Simulation summary

Formula  Case  Functional  Remark  Result
clean Cu(111)  surface Cu atom (bonded to 9 Cu, and to Si of the adsorbate; level with the adsorbate-free surface's top heavy atom; one of 3 alike) beside reacted SiBr4 (split into Br3Si (on Cu) and Br (on Cu)), areal coverage of 1.14 per square nanometer  RPBE ΔSCF on r2SCAN+rVV10 geometries  its lab check passed, but had no case like this; other products may be lower  Cu 2p3/2 BE (vs. EF, one-point calibration to experiment) 932.94 eV; Cu 2p3/2 core-level shift with respect to the substrate line 0.13 eV
bare Cu2O(111)  -  HSE06 ΔSCF on r2SCAN+rVV10 geometries  its lab check passed, but had no case like this; another termination may be more stable; the surface is metastable, as it has a lower form; its calibration, in a metal, may not carry over  copper 2p3/2 ionisation energy (interior line, approx. 4 Å below the surface, relative to vacuum, calibrated against a single measured line) 937.46 eV